Simulation summary

Task: estimate the r2SCAN meta-GGA result for Al substituting for Mo at the coincidence interface of tetragonal MoSi2(110) with N-terminated TiN(111) (most stable site, one solute atom per 0.71 nm², matched at 4:9 surface cells, rotated by 0.1°, TiN strained by 0.9% and 0.6%) (remark: an idealized interface, with no sites tried inside the TiN).
Answer: nearest N neighbor distance of the Al solute 1.99 Å, nearest Si neighbor distance of the Al solute 2.46 Å, QTAIM charge of the Al solute 2.30 e and site volume of the Al solute from Voronoi tessellation 12.8 Å^3